First-principles data

formula	space group	method	result
orthorhombic SnICl	Pnma, No. 62	r2SCAN+rVV10	minimum optical vibrational frequency 21 cm^-1; highest phonon frequency at Γ with the non-analytical term correction 248 cm^-1
monoclinic LiBe$_{2}$F$_{5}$	P2$_{1}$, No. 4	r2SCAN+rVV10	minimum optical vibrational frequency 51 cm^-1; highest phonon frequency at Γ with the non-analytical term correction 998 cm^-1; total width Δω of the hyperbolic spectral ranges 305 cm^-1; lowest polar phonon frequency 354 cm^-1